Simulation summary

formula, system, functional, remark, thermodynamic threshold energy at 0 K [eV]
"electron-induced cleavage of a free BF(NH2)2 molecule into neutral BF(NH2), the NH2⁺ fragment ion and 2 outgoing electrons", -, ωB97M-V//ωB97X-D3(BJ), not checked against measurements, 16.74
gas-phase dissociative electron attachment e⁻ + ZnMe(NMe2) → ZnMe + NMe2⁻, -, r²SCAN-D4//ωB97X-D3(BJ), not checked against measurements, 2.35
gas-phase dissociative electron attachment e⁻ + GeCl3(dmae) → GeCl2(dmae) + Cl⁻, dmae: 2-dimethylaminoethoxo, r²SCAN-D4//ωB97X-D3(BJ), not checked against measurements, -0.12
gas-phase ion-pair formation e⁻ + Al(NEt2)3 → Al(NEt2)2⁻ + NEt2⁺ (rearranged) + e⁻, -, ωB97M-V//ωB97X-D3(BJ), not checked against measurements, 7.87
gas-phase ion-pair formation e⁻ + GeHEt2 → GeEt2⁺ + H⁻ + e⁻, -, PBE0-D3(BJ)//ωB97X-D3(BJ), not checked against measurements, 9.18
the gas-phase ion-pair formation e⁻ + TaH2Cl3 → TaHCl3⁺ + H⁻ + e⁻, -, B2GP-PLYP-D3(BJ)//ωB97X-D3(BJ), not checked against measurements, 9.28
"dissociative attachment of a free electron to PFCl2 (gas phase, products PCl2⁻ and F)", -, ωB97M-V//ωB97X-D3(BJ), not checked against measurements, 3.43
B⁻ formation from gaseous B(CO) by electron attachment with loss of neutral CO, -, r²SCAN-D4//ωB97X-D3(BJ), not checked against measurements, 1.34
gas-phase DI channel e⁻ + MoOS → 2e⁻ + MoS⁺ + O, -, ωB97M-V//ωB97X-D3(BJ), not checked against measurements, 13.51
gas-phase dissociative ionization e⁻ + InMe2(OiPr) → InMe2 + OiPr⁺ (rearranged) + 2 e⁻, -, PBE0-D3(BJ)//ωB97X-D3(BJ), not checked against measurements, 8.92
gas-phase dissociative electron attachment e⁻ + ZnCl(Me-amd) → Zn(Me-amd) + Cl⁻, "Me-amd: N,N'-dimethylacetamidinato", r²SCAN-D4//ωB97X-D3(BJ), not checked against measurements, 1.05
gas-phase dissociative electron attachment e⁻ + AlCl(NMe2)2 → AlCl(NMe2)⁻ + NMe2, -, PBE0-D3(BJ)//ωB97X-D3(BJ), not checked against measurements, 2.01
"electron-induced cleavage of a free ZnCl2(CO) molecule into neutral ZnCl2, the CO⁺ fragment ion and 2 outgoing electrons", -, PBE0-D3(BJ)//ωB97X-D3(BJ), not checked against measurements, 14.16
gas-phase dissociative ionization e⁻ + HfF3(NMe2) → HfF2(NMe2) + F⁺ + 2 e⁻, -, PBE0-D3(BJ)//ωB97X-D3(BJ), not checked against measurements, 24.13
gas-phase dissociative electron attachment e⁻ + InMe(SiMe3) → InMe + SiMe3⁻, -, ωB97M-V//ωB97X-D3(BJ), not checked against measurements, 0.21
the gas-phase dissociative electron attachment e⁻ + TaF5(NHMe2) → TaF4(NHMe2)⁻ (as loosely held pieces) + F, -, PBE0-D3(BJ)//ωB97X-D3(BJ), not checked against measurements, 5.29
the gas-phase dissociative electron attachment e⁻ + SnCl2(NCMe) → SnCl(NCMe) + Cl⁻, NCMe: acetonitrile, r²SCAN-D4//ωB97X-D3(BJ), not checked against measurements, 0.50
the gas-phase dissociative electron attachment e⁻ + MgMe(OH) → MgMe + OH⁻, -, PBE0-D3(BJ)//ωB97X-D3(BJ), not checked against measurements, 2.90
gas-phase dissociative ionization e⁻ + GaCl(OiPr) → GaCl + OiPr⁺ (rearranged) + 2 e⁻, -, B2GP-PLYP-D3(BJ)//ωB97X-D3(BJ), not checked against measurements, 7.24
the gas-phase dissociative ionization e⁻ + SeF5 → SeF4 + F⁺ + 2 e⁻, -, CCSD(T)//ωB97X-D3(BJ), not checked against measurements, 18.53
gas-phase dissociative ionization e⁻ + SiPh(OMe)2 → SiPh(OMe)⁺ + OCH3 + 2 e⁻, -, B2GP-PLYP-D3(BJ)//ωB97X-D3(BJ), not checked against measurements, 10.84
gas-phase electron-impact dissociative ionization AsN + e⁻ → N⁺ + As + 2e⁻, parent molecule: arsenic mononitride, B2GP-PLYP-D3(BJ)//ωB97X-D3(BJ), this method's mean absolute error is over its lab check's limit, 19.38
gas-phase dissociative ionization e⁻ + WCp2H2 → WCpH2⁺ + Cp + 2 e⁻, -, r²SCAN-D4//ωB97X-D3(BJ), not checked against measurements, 12.03
dissociation of an isolated CHFI2 molecule into CHFI and I⁻ upon capture of a free electron, -, ωB97M-V//ωB97X-D3(BJ), not checked against measurements, -0.89
the gas-phase dissociative ionization e⁻ + HfCl3 → HfCl2 + Cl⁺ + 2 e⁻, -, CCSD(T)//ωB97X-D3(BJ), not checked against measurements; spin-contaminated, 18.00
gas-phase ion-pair formation e⁻ + GeMe3(tBu) → GeMe3⁻ + tBu⁺ + e⁻, -, ωB97M-V//ωB97X-D3(BJ), not checked against measurements, 8.48
the gas-phase dissociative electron attachment e⁻ + GaF(OH) → GaF + OH⁻, -, ωB97M-V//ωB97X-D3(BJ), not checked against measurements, 0.10
gas-phase DI channel e⁻ + AsO2F → 2e⁻ + AsOF⁺ + O, -, PBE0-D3(BJ)//ωB97X-D3(BJ), not checked against measurements, 13.78
"dissociative attachment of a free electron to SeO2Cl2 (gas phase, products SeOCl2⁻ and O)", -, B2GP-PLYP-D3(BJ)//ωB97X-D3(BJ), not checked against measurements, -0.69
"dissociative (e,2e) reaction of gas-phase CF3CHO leading to neutral CF3CO and the H⁺ ion", parent molecule: trifluoroacetaldehyde, PBE0-D3(BJ)//ωB97X-D3(BJ), -, 17.42
electron-induced ion-pair dissociation of gaseous CH2CN into CH2⁺ and CN⁻, parent molecule: cyanomethyl radical, B2GP-PLYP-D3(BJ)//ωB97X-D3(BJ), not checked against measurements, 12.26
neutral H-loss channel leading to rearranged HfH2(SH)⁻ in gas-phase DEA to HfH3(SH), -, r²SCAN-D4//ωB97X-D3(BJ), not checked against measurements, -0.11